With LDA, we obtain for the (0 0 1) surface plane of elemental iron (Fm-3m) (3.4 Å slab) a computed energy gap of 0.00 eV. In experiments on bulk Fe (phase not stated), the band gap is 0 eV (a metal, no gap).
With HSE06, we obtain for the (1 1 0) surface plane of ordered Hf0.8Zr0.2Co (P4/mmm) (6.6 Å slab) a computed energy gap of 0.00 eV.
With HSE06+D3, we obtain for a sheet of TiCl2 (Fmm2) (1 layer) a computed energy gap of 1.47 eV.
Calculations on the (1 1 0) surface plane of Mn2VS4 (C2/m) (9.2 Å slab) with r2SCAN yield a computed energy gap of 0.00 eV.